Computed values

crystal, space group, case, method, formation energy from the elements [eV per atom]
AsSb₂Se₂, C2/m, -, r2SCAN+rVV10, -0.20
SnTe₄U, Cmc2₁, -, r2SCAN+rVV10, -0.60
ScNiGe, Pnma, -, r²SCAN, -0.85
O₉Ti₄Tl₂, C2/m, -, r²SCAN, -2.83
Li3Cu3Al2, R3m, -, r²SCAN, -0.19
Ge₁₅In₁₆OsTe₄₈, P31m, -, r2SCAN+rVV10, -0.24
Ba₈IrO₂, C2/m, -, r2SCAN+rVV10, -1.08
CdGaF5, C2/c, no spin, r²SCAN, -2.71